Computed values

According to MACE-MPA-0 (machine-learned potential), Mg2GePbP4 (#82) has a formation energy of -0.19 eV/atom.
At the BEEF-vdW level, V4CrTe4 (#87) (remark: doubtful: it includes the strain energy of another functional's geometry) shows a formation energy of -0.25 eV/atom.
At the PBEsol level, Ge3Si3C2 (#6) shows a formation energy of 0.49 eV/atom.
According to LDA, MnPt2Al (#123) (remark: not the ground state; doubtful: it includes the strain energy of another functional's geometry) has a formation energy of -0.56 eV/atom.
At the HSE06 level, LaNi2BiAs (#129) (remark: doubtful: it includes the strain energy of another functional's geometry) shows a formation energy of -0.75 eV/atom.
According to r2SCAN, LiHfZrN3 (#12) has a formation energy of -1.77 eV/atom.
According to MS0, Cu2SiS3 (Imm2) (remark: doubtful: it includes the strain energy of another functional's geometry) has a formation energy of -0.41 eV/atom.
At the PET-MAD-S 1.6 (machine-learned potential) level, CaAuZn2 (#63) shows a formation energy of -0.50 eV/atom.
At the vdW-DF2 level, Zr2TaSe6 (R-3) shows a formation energy of -1.14 eV/atom.
According to r²SCAN+rVV10, K2PbMo2O8 (R-3m) (remark: doubtful: it includes the strain energy of another functional's geometry) has a formation energy of -2.18 eV/atom.
According to PBEsol, Y2PdGa (#123) has a formation energy of -0.75 eV/atom.
At the r2SCAN level, MgCoAs (#62) shows a formation energy of -0.35 eV/atom.